Simulation summary

Ga4N2PAs (Pm, monoclinic) was studied in PBEsol+D3(BJ), where its electronic density of states near the Fermi level (within about 0.4 eV) equals 0.090 states/eV per atom.
Within r²SCAN, a palladium atom occupying a silver lattice site (PdAg) in AgW4 (I4/m, tetragonal) (1 of 5 replaced) is found to have a lattice parameter a of 7.087 angstrom, a cell length c of 3.205 angstrom, an average bond length at the dopant site (14 nearest neighbors) of 2.947 angstrom and a relative change in mean atomic volume of -0.482 %.
Within GGA-PBEsol, a TaLiO2(11-20) slab (P6_3/mmc, hexagonal) (5.8 Å thick) is found to have a specific surface energy of 2.39 J m⁻².
Within HSE, Li4Sr4BiSb3 (I4mm) is found to have a Debye temperature from elastic wave velocities of 249.6 K.
Within GFN1-xTB (tight binding), a neutral C vacancy (next to 3 Si and 1 Sn) in SnSi5C2Ge4 (P1) (24-atom cell) is found to have an electronic density of states near the Fermi level (within about 0.4 eV) of 0.243 states/eV per atom.
Within r²SCAN, a neutral Cu vacancy in MnCu4ZnAl2 (P4/mmm) (32-atom cell) is found to have an electronic density of states near the Fermi level (within about 0.4 eV) of 0.326 states/eV per atom, a spin polarization P close to the Fermi level of -18.45 %, a net spin magnetization integrated over the cell of 14.64 Bohr magnetons and a largest single-site spin moment (m_max) of 3.702 Bohr magnetons.
Within r²SCAN, a neutral molybdenum vacancy (VMo) (3-fold site) in Mo2NbTaC3 (R3m, rhombohedral) (supercell of 28 atoms) is found to have an electronic density of states near the Fermi level (within about 0.4 eV) of 0.376 states/eV per atom.
PtLa2Se (R-3m, rhombohedral) was studied in HSE, where its electronic density of states near the Fermi level (within about 0.4 eV) equals 0.567 states/eV per atom.
Within r²SCAN, a MoTa5(100) slab (C2/m, monoclinic) (9.8 Å thick) is found to have a calculated energy gap of 0.00 eV.
Within r²SCAN, an arsenic atom occupying a silicon lattice site (AsSi) (site 1 of 3) in Mn11Si5 (Pm-3m, cubic) (1 of 10 replaced) (remark: doubtful) is found to have an electronic density of states near the Fermi level (within about 0.4 eV) of 0.570 states/eV per atom, a spin polarization P close to the Fermi level of 33.91 %, a net spin magnetization integrated over the cell of 10.95 Bohr magnetons and a largest single-site spin moment (m_max) of 2.862 Bohr magnetons.
A phosphorus atom occupying a tellurium lattice site (PTe) (site 2 of 3) in Sc5Te8 (C2/m, monoclinic) (1 of 16 replaced) was studied in OFR2, where its electronic density of states near the Fermi level (within about 0.4 eV) equals 0.385 states/eV per atom.
Within BEEF-vdW, Co15FeTi16 (Fm-3m, cubic) is found to have an electronic density of states near the Fermi level (within about 0.4 eV) of 1.009 states/eV per atom, a spin polarization P close to the Fermi level of 29.14 % and a largest single-site spin moment (m_max) of 1.042 Bohr magnetons.